DFT results

compound, space group, system, functional, result
CsC2N5, C2/c, "(001) surface, 12.0 Å film", HSE12, EA 1.44 eV
Au1 Ba1 Cu2 Pt2, Cccm, -, DFT-HSE06, formation enthalpy -0.40 eV atom⁻¹
Ni1 S8 Zr4, C2/m, "(100) face, 8.4 Å film", DFT-HSE06, work function 3.96 eV
V6RhCu, Pm-3, "Pt substituting for Rh, 1 in 4", PET-OMat-S (machine-learned potential), substitutional energy -0.49 eV